compound & functional & remark & result \\
\hline
the reaction Ti(N(CH3)2)(Cp)* → Ti(N(CH3)2)* + (Cp)* on Si/Ti-terminated C54-TiSi2(131) (axes a < b < c) & r2SCAN+rVV10//rev-vdW-DF2 & the same calculation in rev-vdW-DF2 missed its lab check; a much lower path may exist; the saddle is mainly another motion than the bond's breaking & transition-state energy relative to the adsorbed reactant 2.27 eV \\
reaction cyclo[C(CH3)(O)CHCHCHCH]* → (MeCp)* + O* on Rh(111) & r2SCAN+rVV10//rev-vdW-DF2 & the same calculation in rev-vdW-DF2 missed its lab check; the slab's lower magnetic state isn't used & transition-state energy relative to the adsorbed reactant 0.45 eV \\
CHNC(CH3)NC(ads) → CNC(CH3)NC(ads) + H(ads) on the Ru(10-15) surface & r2SCAN+rVV10//rev-vdW-DF2 & the same calculation in rev-vdW-DF2 missed its lab check & transition-state energy relative to the adsorbed reactant 0.53 eV \\
Al(CH3)F2(ads) → Al(CH3)F(ads) + F(ads) on the Mo(110) surface & rev-vdW-DF2 & this method missed its lab check & transition-state energy relative to the adsorbed reactant 0.56 eV; transition-state energy relative to the gas-phase reactant -1.24 eV \\